We ran r2SCAN+rVV10 on initially bare anatase TiO2(101), after replacing 3.4 O per nm² by 2 Cl each (1.16 nm² cell) and found that its shift of the vacuum level from the unmodified surface (against the potential deep in the slab) is 1.25 eV.
We ran optB88-vdW//rev-vdW-DF2 on the decomposition of *CCHCHCHC to *CHCHCHC and *C on N-modified Rh(111) (N adatom coverage 4.0 nm⁻²) (lateral cell area: 1.01 nm²) (remark: the same calculation in rev-vdW-DF2 missed its lab check on clean surfaces' barriers; the layer rearranges into a higher form than its reference, and a lower one may exist) and found that its reverse activation barrier from the separately adsorbed products is 0.67 eV.
When Ca-substituted perovskite SrTiO3 (4 Ca on Sr sites per 8 formula units) (one quasi-random cell, (001) film clamped to the lattice of SrMoO3, space group Pm) is calculated with HSE06 on r2SCAN+rVV10 geometries (remark: not checked against measurements; for one orientation of the dopants), the calculated band gap is 3.91 eV.
We ran optB86b-vdW on r2SCAN geometries on Hf diffusion via vacancies in NiAl (space group Pm-3m) (on the Al sublattice, in a pair with one Al vacancy) (remark: the same calculation in r2SCAN missed its lab check; an upper bound) and found that its activation energy of diffusion at a fixed vacancy concentration is 1.53 eV.